Task: estimate the DFT (r2SCAN) result for the Sc6Al2O(311) surface (space group Fm-3m).
Answer: electron work function 3.3 eV

Task: estimate the DFT (r2SCAN) result for CdIn3GeN5 (space group C222_1).
Answer: volume 15 A^3/atom